Computed values

ordered Si0.75Ge0.25O2 (P2) was studied in PBEsol+D3(BJ) (remark: doubtful: it includes the strain energy of another functional's geometry), where its enthalpy of mixing ΔH_mix from the Pbcn end members GeO2 and SiO2 equals 13.14 meV/atom.